Simulation summary

Q: What does rev-vdW-DF2 give for the (001) surface of Sr$_4$Ag (space group I4/m) (t$_{film}$ = 8.1 Å)?
A: The E$_{vac}$ − E$_F$ is 2.68 eV.

Q: What does MACE-MPA-0 (machine-learned potential) give for ZnCuAl$_4$O$_8$ (space group F$\bar{4}$3m)?
A: The heat of formation is -2.60 eV per atom.

Task: estimate the rev-vdW-DF2 result for ordered TiS$_{1.5}$Te$_{0.25}$Se$_{0.25}$ (space group Cm).
Answer: volume 20.3 Å³ per atom

Q: What does optB88-vdW give for a barium substitutional on potassium in K$_2$CuSb (space group Cmcm) (1-in-16 replacement)?
A: The calculated maximum bandgap in the neighbourhood of the Fermi energy is 0.748 eV and the calculated energy of the lowest unoccupied state relative to the highest occupied state is 0.000 eV.